Computed values

Compound  Symmetry  Case  Method  Remark  Mean electron effective mass [m_e]
PbZrO3  P4mm  +2% biaxial strain in the (001) plane, other dimensions held  DFT (PBEsol)  -  0.35
MgCdZn4O6  #10  -  mBJ  -  0.31
SnSiO4  #109  -  mBJ  -  0.34
InBN2  #156  -  DFT (PBEsol)  -  0.18
Ga2Al2PAs3  #8  -2% [100] uniaxial strain  PBE+D4  -  0.10
Cd6S5Se  #156  +1.6% biaxial strain parallel to (10-10)  GLLB-SC  -  0.16
rhombohedral BiFeO3  R3c  -  r2SCAN meta-GGA  -  3.42
Sc2GeSiO7  Cm  +0.8% biaxial strain in the (010) plane  DFT (PBE)  -  2.44
Cd2ZnSe3  #156  +0.75% biaxial strain parallel to (11-20)  DFT (PBEsol)  -  0.06
Al4P3As  #160  under +4.5% shear between [1-100] and [0001]  r2SCAN+D3(BJ)  -  0.33
β-Li3PO4  -  -  DFT (PBE)  -  0.61
GeSn2S3Se3  #8  fixed ZrSn2S3Se3 cell  r2SCAN+rVV10  -  0.42
MgHg3Ge2Se8  #5  +1.6% equibiaxial strain in (001), other strain components zero  PBEsol+D3(BJ)  -  0.06
zinc-blende GeC  F-43m  -2.25% biaxial strain in the (110) plane  DFT-LDA  -  0.32
ScTaO4  #115  -  DFT-LDA  doubtful  0.62
HgZnS2  #156  -  DFT-LDA  -  0.06
Na3AgS2  Ibam  +1% biaxial strain in the (001) plane  DFT (PBEsol)  -  0.37
SnGeSiN4  #6  +1% axial strain along [100] at fixed cross-section  PBE+D3(BJ)  -  0.29
TiP2S6  #43  -  r2SCAN meta-GGA  doubtful  2.30
PbCdS2  #156  -  DFT-LDA  -  0.37
BaMn2HfO6  #146  -  DFT (PBEsol)  -  2.65
CSi5N8  #82  -  DFT (PBEsol)  -  0.55
WSnO4  Pnna  +2.4% biaxial strain in the (010) plane  r2SCAN+rVV10  -  2.06
WMo3Te8  #44  -1.2% biaxial strain parallel to (001)  rev-vdW-DF2  -  0.46
Ga8Se5S3  P3m1  -  r2SCAN+D3(BJ)-ATM  -  0.23
spinel Sn3N4  #227  at 3 GPa  GLLB-SC  -  0.13
P-AuBr  -  -  r2SCAN+D3(BJ)  -  0.71
HfGe4SiN8  #12  -  DFT (PBE)  -  0.22
GeSiN2O  #9  -  DFT (PBEsol)  -  0.42
ScInGaN3  #156  -  SCAN  -  0.40
HgZn5Te6  #6  -  rSCAN  -  0.09
BaSrZr2O6  Fm-3m  at 4 GPa  vdW-DF  -  0.49